Zr4NbZn5 intermetallic (space group P4/mmm, no. 123) / PBEsol / lowest optical phonon at the zone centre (negative if imaginary): 65.70 cm⁻¹
strontium aluminum niobium oxide (SrAlNbO5) (space group C2/c, no. 15) / HSE06 / volume: 13.3 Å³ per atom
RuYPO (space group P4/nmm, no. 129), neutral V_O center, 32-atom cell / r2SCAN / mean outward shift of the defect site's first shell of neighbours: 0.219 Å / largest shift of a host atom: 0.225 Å
BaLa2Zn3 intermetallic (space group P4/mmm, no. 123), (110)-oriented surface, 10.7 Å film / optPBE-vdW / work function: 2.98 eV
Ga3P2As (space group C2/m, no. 12), Sb_As center, 1 in 6 / HSE06 / calculated widest gap near the Fermi level: 1.126 eV / calculated gap between filled and empty levels: 1.126 eV
Fe3Ir intermetallic (space group Pmmn, no. 59), (100)-oriented surface, 6.0 Å film / PBEsol+DMFT / largest lasting moment of a d shell in the paramagnet: 1.700 μB / largest instantaneous moment of a d shell: 2.393 μB / mass enhancement of the quasiparticles: 2.934
calcium vanadium boride (CaV2B6) (space group Immm, no. 71) / PBEsol / bulk modulus: 209 GPa
AgAu2Ge (space group Cmcm) / PBEsol / energy of formation: 0.03 eV per atom